First-principles data

optB88-vdW on rev-vdW-DF2 geometries run on unmodified Cu₂O (111) surface, ordered monolayer of the phosphonic acid C4H11O3P (R-PO(OH)2 → RPO3H* + H*, R = butyl, H* on a surface anion) (remark: not checked against measurements; a non-stoichiometric surface may be more stable; a small difference, which magnifies errors; at one density or more, not every molecule is bonded to the surface; at one density or more, protons moved, so the layer isn't quite the equation's product; at one density or more, includes a rearrangement of the surface) finished: incremental reaction energy per added molecule (3.23 → 4.84 nm⁻², negative if exothermic) = -2.0 eV
r²SCAN+rVV10 run on a-Al₂O₃ slab with 7.2 surface OH per nm², inhibitor layer of methanethiol (bound by MeSH + OH* → CH3S* + H2O), supercell area of 1.11 nm² (remark: this method missed its lab check on layers' densities and losses; one patch of a glass that a learned potential made; the full layer is unfavourable at 200 °C and 100 Pa; the slab has a lower form) finished: reaction energy per added molecule from 3.6 to 4.5 per nm² = 0.35 eV, reaction energy per added molecule from 4.5 to 5.4 per nm² = 0.74 eV
HSE06-D3(BJ)//r²SCAN+rVV10 run on amorphous Si₃N₄ functionalized with fluorine at 4.3 atoms/nm² and NH at 4.3 groups/nm², inhibitor layer of (dimethylamino)trimethylsilane (bound by SiMe3(NMe2) → SiC3H9* + C2H6N*, opening a bond of the surface), supercell area of 1.16 nm² (remark: r2SCAN+rVV10 missed its lab check on layers' densities and losses; another form might fill its gaps; one patch of a glass that a learned potential made; the slab has a lower form; this layer may not form) finished: reaction energy per added molecule from 0 to 0.9 per nm² = -0.87 eV, reaction energy per added molecule from 0.9 to 1.7 per nm² = 1.36 eV
BEEF-vdW on rev-vdW-DF2 geometries run on bare Cu(100), ordered monolayer of the phosphonic acid C11H25O3P (R-PO(OH)2 → RPO3H* + ½ H2, R = undecyl) (remark: not checked against measurements; a small difference, which magnifies errors; at one density or more, a proton has passed between the heads, so the equation gives their average form) finished: incremental reaction energy per added molecule (4.51 → 5.26 nm⁻², negative if exothermic) = -1.0 eV
optB88-vdW//r²SCAN+rVV10 run on SiOCH, modeled as methylated amorphous SiO₂ with 2.8 Si-CH₃ and 1.4 OH per nm², inhibitor layer of benzotriazole (bound by benzotriazole + OH* → C6H4N3* + H2O), supercell area of 1.45 nm² (remark: r2SCAN+rVV10 missed its lab check on layers' densities and losses; another form might fill its gaps; one patch of a glass that a learned potential made; the full layer is unfavourable at 200 °C and 100 Pa; the slab may have a lower form; this layer may not form) finished: reaction energy per added molecule from 0 to 0.7 per nm² = 0.18 eV, reaction energy per added molecule from 0.7 to 1.4 per nm² = 1.43 eV
rev-vdW-DF2 run on bare monoclinic HfO2(-111), ordered monolayer of the thiol C6H5F9S (R-SH → RS* + H*, R = 1H,1H,2H,2H-perfluorohexyl, H* on a surface anion) (remark: not checked against measurements; a small difference, which magnifies errors; at one density or more, protons moved, so the layer isn't quite the equation's product) finished: incremental reaction energy per added molecule (2.29 → 3.44 nm⁻², negative if exothermic) = -1.2 eV
r²SCAN+rVV10 run on bare ruthenium(0001), inhibitor layer of CF3COOH (bound by CF3COOH → C2O2F3* + ½ H2), supercell area of 1.57 nm² (remark: this method missed its lab check on layers' densities and losses) finished: reaction energy per added molecule from 4.4 to 5.1 per nm² = -1.57 eV, reaction energy per added molecule from 5.1 to 5.7 per nm² = -1.62 eV, reaction energy per added molecule from 5.7 to 6.3 per nm² = -0.92 eV, reaction energy per added molecule from 6.3 to 7 per nm² = 0.60 eV
rev-vdW-DF2 run on (110) face of bare tungsten, ordered monolayer of the alcohol C8H18O (R-OH → RO* + ½ H2, R = octyl) (remark: not checked against measurements; a small difference, which magnifies errors) finished: incremental reaction energy per added molecule (3.54 → 4.04 nm⁻², negative if exothermic) = -2.0 eV, incremental reaction energy per added molecule (4.04 → 4.72 nm⁻², negative if exothermic) = -1.9 eV
rev-vdW-DF2//r²SCAN+rVV10 run on amorphous MoO₃ surface bearing 4.1 OH groups per square nanometer, a model of the native oxide on Mo metal, inhibitor layer of butylphosphonic acid (bound by BuPO3H2 + OH* → PC4H10O3* + H2O), supercell area of 1.46 nm² (remark: r2SCAN+rVV10 missed its lab check on layers' densities and losses; one patch of a glass that a learned potential made; sensitive to the site; some protons have moved) finished: reaction energy per added molecule from 0 to 0.7 per nm² = -0.87 eV, reaction energy per added molecule from 0.7 to 1.4 per nm² = -0.71 eV, reaction energy per added molecule from 1.4 to 2 per nm² = -1.05 eV, reaction energy per added molecule from 2 to 2.7 per nm² = -0.05 eV, reaction energy per added molecule from 2.7 to 3.4 per nm² = -0.73 eV
r²SCAN+rVV10 run on bare molybdenum(110), inhibitor layer of FC6H4NH2 (bound by FC6H4NH2 → C6H5NF* + ½ H2), supercell area of 1.54 nm² (remark: this method missed its lab check on layers' densities and losses; the full layer is bonded otherwise than a lone molecule) finished: reaction energy per added molecule from 2 to 2.6 per nm² = -1.94 eV, reaction energy per added molecule from 2.6 to 3.3 per nm² = -0.21 eV
optB88-vdW on rev-vdW-DF2 geometries run on clean (101) facet of anatase-phase TiO₂, ordered monolayer of the thiol C10H5F17S (R-SH → RS* + H*, R = 1H,1H,2H,2H-perfluorodecyl, H* on a surface anion) (remark: not checked against measurements; a small difference, which magnifies errors; at one density or more, protons moved, so the layer isn't quite the equation's product) finished: incremental reaction energy per added molecule (2.07 → 2.58 nm⁻², negative if exothermic) = -2.4 eV, incremental reaction energy per added molecule (2.58 → 3.45 nm⁻², negative if exothermic) = -1.6 eV
r²SCAN+rVV10 run on TiN (100), bare, inhibitor layer of HCOOH (bound by HCOOH → CHO2* + ½ H2), supercell area of 1.78 nm² (remark: this method missed its lab check on layers' densities and losses; its electronic state is in doubt) finished: reaction energy per added molecule from 3.9 to 4.5 per nm² = -2.49 eV, reaction energy per added molecule from 4.5 to 5 per nm² = -2.46 eV, reaction energy per added molecule from 5 to 5.6 per nm² = -2.37 eV, reaction energy per added molecule from 5.6 to 6.2 per nm² = -0.15 eV
optB88-vdW on rev-vdW-DF2 geometries run on pristine (001) facet of monoclinic-phase WO₃, ordered monolayer of the phosphonic acid C8H19O3P (R-PO(OH)2 → RPO3H* + H*, R = octyl, H* on a surface anion) (remark: not checked against measurements; a small difference, which magnifies errors; at one density or more, protons moved, so the layer isn't quite the equation's product) finished: incremental reaction energy per added molecule (1.84 → 3.69 nm⁻², negative if exothermic) = -2.9 eV